Simulation summary

With ωB97M-V/SMD//B3LYP-D4 with no outer waters, we obtain for aqueous [VF3(OH)(H2O)2]⁻ (distorted octahedral, triplet) an IAO-derived charge on the vanadium atom of 1.49 e, a ⟨q_IAO⟩ of the F ligands of -0.71 e, an IAO charge per coordinated H2O (avg.) of 0.11 e, a net IAO charge on coordinated hydroxide of -0.59 e, an IAO partial charge of the most positively charged hydrogen atom of 0.428 e and an atomic spin population of vanadium of 1.92. Calculations on aqueous [VO(C2H3O2)(H2O)4]⁺ (distorted octahedral, doublet, ligand bound by 1 carboxyl O; ligand, in any protonation state: acetate) with ωB97M-V/SMD//B3LYP-D4 with no outer waters yield an IAO-derived charge on the vanadium atom of 1.43 e, an intrinsic atomic orbital (IAO) charge of the acetato ligand of -0.55 e, an IAO charge per coordinated H2O (avg.) of 0.15 e, an IAO charge on the oxo ligand of -0.49 e, an IAO partial charge of the most positively charged hydrogen atom of 0.449 e and an atomic spin population of vanadium of 1.14.